At the HSE06 on r2SCAN geometries level, a Ga atom (neighbours O at 1.83, 1.83 and 1.86 Å; nearest metal Ga at 2.83 Å; 4.89 Å from the defect) with the most spin in its sphere at an O vacancy holding one H (charge 0; as H on metal; the missing O was bonded to 2 Ga and 1 Zn; nearest metals Zn at 1.9 Å, Ga at 1.9 Å, Ga at 2.3 Å, Zn at 3.3 Å and Ga at 3.3 Å) in amorphous Ga-Zn-O with Ga:Zn = 1:1 (remark: not checked against measurements; a learned potential made the glass; this method's Ga and In couplings were 30 to 70% too small in two measured radicals; the isotropic part lacks core polarization; this form is never the stable one in HSE06) shows an A_iso(⁶⁹Ga) of 1026 MHz, a principal value of A(⁶⁹Ga) with the smallest magnitude of 959 MHz, a principal value of A(⁶⁹Ga) with the second-largest magnitude of 962 MHz and a largest-magnitude principal value of the ⁶⁹Ga hyperfine tensor of 1158 MHz. At the LAK on r2SCAN geometries level, a Ga atom (neighbours O at 1.82, 1.85, 1.86 and 1.91 Å; nearest metal Ga at 3.01 Å; 4.0 Å from the defect) at an O vacancy holding one H (charge 0; as H on metal; the missing O was bonded to 3 Ga; nearest metals Ga at 1.8 Å, Ga at 2.0 Å, Ga at 2.6 Å, Ga at 2.7 Å and Ga at 3.0 Å) in Ga2O3 in the amorphous phase (remark: not checked against measurements; a learned potential made the glass; it may ionize in a larger cell; the isotropic part lacks core polarization; this form is never the stable one in HSE06) shows an A_iso(⁶⁹Ga) of 112 MHz, a principal value of A(⁶⁹Ga) with the smallest magnitude of 110 MHz, a principal value of A(⁶⁹Ga) with the second-largest magnitude of 111 MHz and a largest-magnitude principal value of the ⁶⁹Ga hyperfine tensor of 114 MHz. At the HSE06 on r2SCAN geometries level, a Ga atom (neighbours O at 1.87, 1.88 and 1.89 Å; nearest metal Zn at 2.90 Å; 1.75 Å from the defect) with the most spin in its sphere at an O vacancy (charge +1; the missing O was bonded to 2 Ga and 2 Zn; nearest metals Zn at 1.6 Å, Ga at 1.8 Å, Ga at 2.3 Å, Zn at 2.4 Å and Ga at 3.4 Å) in amorphous InGaZnO_x (In/Ga/Zn molar ratio 1/3/2) (remark: not checked against measurements; a learned potential made the glass; this method's Ga and In couplings were 30 to 70% too small in two measured radicals; the isotropic part lacks core polarization; this form is never the stable one in HSE06) shows an A_iso(⁶⁹Ga) of 2275 MHz, a principal value of A(⁶⁹Ga) with the smallest magnitude of 2206 MHz, a principal value of A(⁶⁹Ga) with the second-largest magnitude of 2210 MHz and a largest-magnitude principal value of the ⁶⁹Ga hyperfine tensor of 2408 MHz. At the r2SCAN level, a Ga atom (neighbours O at 1.84, 1.86, 1.87 and 1.89 Å; nearest metal In at 3.06 Å; 2.47 Å from the defect) at interstitial H (charge 0; as H on metal; nearest metals In at 1.9 Å, Ga at 2.5 Å, In at 3.0 Å, Zn at 3.2 Å and In at 3.3 Å) in amorphous In-Ga-Zn oxide (In:Ga:Zn = 2:1:1) (remark: a learned potential made the glass; the structure isn't a minimum in HSE06; this method's Ga and In couplings were 30 to 70% too small in two measured radicals; the isotropic part lacks core polarization; this form is never the stable one in HSE06) shows an A_iso(⁶⁹Ga) of -28.9 MHz, a principal value of A(⁶⁹Ga) with the smallest magnitude of -28.2 MHz, a principal value of A(⁶⁹Ga) with the second-largest magnitude of -28.8 MHz and a largest-magnitude principal value of the ⁶⁹Ga hyperfine tensor of -29.9 MHz.